Al10TiW [P312, trigonal] (under biaxial strain of +0.5% in the (0001) plane) was studied in r²SCAN, where its density of states N(E) averaged over approximately EF ± 0.4 eV equals 0.378 states/eV per atom and its electron spin polarization in an energy window around EF equals -21.58 %.
C2Cr2TaTi [P63/mmc, hexagonal] was studied in HSEsol (remark: doubtful: the cells may be in different spin or electronic states, so their differences needn't come from the stated change), where its density of states N(E) averaged over approximately EF ± 0.4 eV equals 0.540 states/eV per atom.
Within MVS, Co3Ni3PtRu [Fmmm, orthorhombic] is found to have a density of states N(E) averaged over approximately EF ± 0.4 eV of 0.975 states/eV per atom, an electron spin polarization in an energy window around EF of -68.87 % and a largest atomic spin magnetic moment of 2.093 μB.
CoNi9Pd2 [P4/mmm, tetragonal] was studied in MS-B86bl, where its density of states N(E) averaged over approximately EF ± 0.4 eV equals 1.089 states/eV per atom, its electron spin polarization in an energy window around EF equals -70.52 % and its largest atomic spin magnetic moment equals 1.968 μB.
Cu2LuO4 [I41/a, tetragonal] (-2% uniaxial strain parallel to [001]) was studied in r²SCAN, where its density of states N(E) averaged over approximately EF ± 0.4 eV equals 0.240 states/eV per atom, its electron spin polarization in an energy window around EF equals 88.98 %, its largest atomic spin magnetic moment equals 0.323 μB, its elastic strain energy equals 4.786 meV/atom and its uniaxial stress (+ tensile, − compressive) equals -7.023 GPa.
Within GGA-PBEsol, LuPdAl [Pnma] is found to have a density of states N(E) averaged over approximately EF ± 0.4 eV of 0.478 states/eV per atom.
AuF6Ni [R-3, rhombohedral] was studied in r2SCAN+rVV10, where its density of states N(E) averaged over approximately EF ± 0.4 eV equals 0.340 states/eV per atom, its electron spin polarization in an energy window around EF equals -97.64 % and its largest atomic spin magnetic moment equals 1.751 μB.
CrN2Zr [C2/m, monoclinic] (120° spin spiral) was studied in GGA-PBEsol, where its density of states N(E) averaged over approximately EF ± 0.4 eV equals 0.487 states/eV per atom, its largest atomic spin magnetic moment equals 2.042 μB and its E − E(FM start) equals 132.8 meV per Cr atom.
Within GGA-PBEsol, BiCoGaInLa [P1, triclinic] is found to have a density of states N(E) averaged over approximately EF ± 0.4 eV of 0.400 states/eV per atom and a relative energy E_rel (reference: Pmmm ordering) of 68.63 meV/atom.
Lu3Si [Pm-3m, cubic] was studied in HSE06, where its density of states N(E) averaged over approximately EF ± 0.4 eV equals 0.872 states/eV per atom.
Within r²SCAN, PdRu6Sn4 [P3m1, trigonal] (at a pressure of 6 GPa) is found to have a density of states N(E) averaged over approximately EF ± 0.4 eV of 0.698 states/eV per atom, an electron spin polarization in an energy window around EF of -12.21 % and a largest atomic spin magnetic moment of 1.433 μB.
CaNi2Sb2O4Se2 [I4/mmm] (+1.2% uniaxial strain along [110]) was studied in r2SCAN+rVV10, where its density of states N(E) averaged over approximately EF ± 0.4 eV equals 0.448 states/eV per atom, its elastic strain energy equals 1.206 meV/atom and its uniaxial stress (+ tensile, − compressive) equals 2.097 GPa.
Within HSE06+D3(BJ), LuSe5 [Cmcm] (at 3 GPa) is found to have a density of states N(E) averaged over approximately EF ± 0.4 eV of 0.319 states/eV per atom.
Pt4Ni3Sn [I4/mmm] (spins alternating (100) planes) was studied in r²SCAN, where its density of states N(E) averaged over approximately EF ± 0.4 eV equals 0.882 states/eV per atom, its largest atomic spin magnetic moment equals 0.908 μB and its total energy relative to the FM-initialised calculation equals 38.83 meV per Ni atom.
LiNi2 [Imma] was studied in PBEsol+SOC, where its density of states N(E) averaged over approximately EF ± 0.4 eV equals 1.000 states/eV per atom, its largest atomic spin magnetic moment equals 0.418 μB and its maximum on-site orbital magnetic moment (absolute value) equals 0.040 μB.
Within MS0, MnPd4Sc5 [P4/mmm, tetragonal] (spins antiparallel between neighbouring (001) planes) is found to have a density of states N(E) averaged over approximately EF ± 0.4 eV of 0.725 states/eV per atom.
Ge2Pt7Si2 [P3m1, trigonal] (in the Ir7Ge2Si2 lattice) was studied in GGA-PBEsol, where its density of states N(E) averaged over approximately EF ± 0.4 eV equals 0.347 states/eV per atom.
Ni10SnSiSe4 [Cmmm] (-1.6% uniaxial strain along [001]) was studied in rev-vdW-DF2, where its density of states N(E) averaged over approximately EF ± 0.4 eV equals 0.605 states/eV per atom, its elastic strain energy equals 1.569 meV/atom and its uniaxial stress (+ tensile, − compressive) equals -2.264 GPa.
Co2CuNbTi [P42/mnm, tetragonal] was studied in r²SCAN, where its density of states N(E) averaged over approximately EF ± 0.4 eV equals 0.775 states/eV per atom and its relative energy E_rel (reference: Pmc21 ordering) equals -0.795 meV/atom.
Bi2In6PSb3 [Cm, monoclinic] was studied in GGA-PBEsol, where its density of states N(E) averaged over approximately EF ± 0.4 eV equals 0.102 states/eV per atom.
Within WC, HfIr2Sc [P42/mmc, tetragonal] is found to have a density of states N(E) averaged over approximately EF ± 0.4 eV of 0.701 states/eV per atom.
Within LDA, Hf3Ir2Ru4Zr3 [P4/mmm, tetragonal] is found to have a density of states N(E) averaged over approximately EF ± 0.4 eV of 0.608 states/eV per atom.
ordered Pd5Se0.5S3.5 [P1, triclinic] (-1% uniaxial strain parallel to [010]) was studied in GGA-PBEsol, where its density of states N(E) averaged over approximately EF ± 0.4 eV equals 0.424 states/eV per atom, its elastic strain energy equals 0.476 meV/atom and its uniaxial stress (+ tensile, − compressive) equals -0.888 GPa.
Within HSE06, Al3Ni2Ru4Ti3 [P3m1, trigonal] is found to have a density of states N(E) averaged over approximately EF ± 0.4 eV of 0.387 states/eV per atom.